{"formula": "Bi₆SeO₁₂", "sg": "R3̄", "case": "Sn atom occupying a Bi lattice site", "xc": "r2SCAN with HSE06 band edges", "transition level below conduction band (0/-1) [eV]": 0.15}
{"formula": "Zn₂AuInS₄", "sg": "I4̄2m", "xc": "DFT-r2SCAN", "field gradient Vzz (Au) [×10²¹ V/m²]": -2.67, "field gradient's asymmetry (Au)": 0.00}
{"formula": "CsCrF₃", "sg": "I4/mcm", "xc": "r2SCAN with spin–orbit coupling", "orbital moments (spins along c, Cr) [μB]": -0.011}
{"formula": "Ir(001) on LiTaO3(11−20) (lithium niobate structure)", "xc": "r2SCAN+rVV10", "remark": "this method failed a lab check: a work of adhesion's change between two substrates", "work of separation [J/m²]": 1.63, "work of adhesion (at most twice the metal's surface energy) [J/m²]": 1.63, "contact angle [degrees]": 123}
{"formula": "Co₄IrS₈", "sg": "C2/m", "xc": "DFT-r2SCAN", "field gradient Vzz (Ir) [×10²¹ V/m²]": 7.08, "field gradient's asymmetry (Ir)": 0.42, "quadrupole coupling size (Ir) [MHz]": 140, "highest NQR line (Ir) [MHz]": 71.8}
{"formula": "AgCoIO₆", "sg": "C2", "xc": "DFT-r2SCAN", "net moment [μB per atom]": 0.00}
{"formula": "Co₈Cu", "sg": "I4/mmm", "xc": "r2SCAN with spin–orbit coupling", "magnetic anisotropy constant [MJ/m³]": 0.089, "magnetic anisotropy energy [meV per magnetic atom]": 0.0068, "magnetic anisotropy field [T]": 0.13, "magnetic hardness parameter": 0.19, "bound on the energy product [kJ/m³]": 165}
{"formula": "MgV₂O₆", "sg": "C2/c", "case": "holes", "xc": "HSE06 with spin–orbit coupling", "highest power factor over relaxation time (300 K) [×10¹⁰ W/(m K² s)]": 11, "highest power factor over relaxation time (600 K) [×10¹⁰ W/(m K² s)]": 18, "highest power factor over relaxation time (900 K) [×10¹⁰ W/(m K² s)]": 20}
{"formula": "Aurivillius-phase Bi₂W₂O₉", "sg": "Pbcn", "case": "Bi on the W site, under the most favorable growth conditions for the defect", "xc": "r2SCAN with HSE06 band edges", "formation energy with Fermi level in mid gap [eV]": 3.13}
{"formula": "rhombohedral Y2Fe17", "sg": "R-3m", "xc": "r2SCAN with spin–orbit coupling", "magnetic anisotropy constant [MJ/m³]": 0.17, "magnetic anisotropy energy [meV per magnetic atom]": 0.016, "magnetic anisotropy field [T]": 0.22, "magnetic hardness parameter": 0.24, "bound on the energy product [kJ/m³]": 295, "experiment": "Y2Fe17 (Th2Ni17 type, P63/mmc): magnetic anisotropy constant -0.4 MJ/m³"}
{"formula": "inverse spinel CuFe2O4", "sg": "Imma", "xc": "r2SCAN+U", "volume [Å³ per atom]": 10.6}
{"formula": "CuV₆O₁₅", "sg": "P1", "xc": "r2SCAN+U", "elastic constant (C15) [GPa]": 1.4, "elastic constant (C16) [GPa]": -3.2}